Crystal, Symmetry, Case, Functional, Remark, Result
MgHg2ZnTe4, "Pmm2, orthorhombic", -, GGA-PBEsol, without LO-TO splitting, highest optical phonon frequency at Γ 270 cm-1
ordered GaAs0.8Sb0.2, "R3m, rhombohedral", ε_biax = -3% in the (10-10) plane, GFN1-xTB (tight binding), -, cell volume per atom 24.2 Å3/atom
TaNbC, "P3m1, trigonal", +1.5% [0001] uniaxial strain, PET-OMAD-S (machine-learned potential), -, strain energy 2.802 meV per atom; σ_uniaxial (tensile > 0) 4.358 GPa
Si8CGe7, Amm2, -2% uniaxial strain along [100], GFN1-xTB (tight binding), -, average DOS within approximately ±0.4 eV of the Fermi level 0.087 states/eV per atom; strain energy 3.145 meV per atom; σ_uniaxial (tensile > 0) -2.376 GPa
Fe2S3, "R-3c, rhombohedral", -3% [0001] uniaxial strain, GGA-PBE, -, cell volume per atom 13.6 Å3/atom
ordered Ga0.75Al0.25As, "P3m1, trigonal", -0.75% [0001] uniaxial strain, GGA-PBEsol, -, cell volume per atom 22.9 Å3/atom
Na2LiClBr2, P3m1, "-3% biaxial strain in the (0001) plane, other dimensions held", GGA-PBE, -, strain energy 7.858 meV per atom; ⟨σ_∥⟩ (tension positive) -1.828 GPa
In3AsSb2, Imm2, at 4 GPa, GGA-PBEsol, -, largest As–ligand distance in the first coordination shell 2.612 Å; volumetric change -6.992 %
elpasolite Cs2LiYCl6, Fm-3m, "+2% uniaxial strain along [110], other dimensions held", GLLB-SC, -, CBM effective mass 1.36 m₀
ordered Ge1.5Si1.5C, "Pmm2, orthorhombic", ε_biax = +3.6% in the (001) plane, GFN1-xTB (tight binding), -, average DOS within approximately ±0.4 eV of the Fermi level 0.106 states/eV per atom
MgCdZnO3, "Cm, monoclinic", ε_biax = +1.5% in the (001) plane, DFT-LDA, -, calculated energy band gap 0.62 eV
γ-FeSi2, -, -, r²SCAN, doubtful, magnetization M 0.37 Bohr magnetons per atom
TlI, -, sheet, r2SCAN+rVV10, without LO-TO splitting, highest optical phonon frequency at Γ 89 cm-1
RuIr, P-6m2, -1.2% biaxial strain in the (0001) plane, GGA-PBE, without LO-TO splitting, highest optical phonon frequency at Γ 213 cm-1
Mg2Cd2SSeTe2, "Pmm2, orthorhombic", "+1% (001) biaxial strain, out-of-plane dimension fixed", r²SCAN, -, calculated E_g (direct) 1.586 eV
Hf2GeO6, "Immm, orthorhombic", -, GGA-PBEsol, -, calculated E_g (direct) 1.080 eV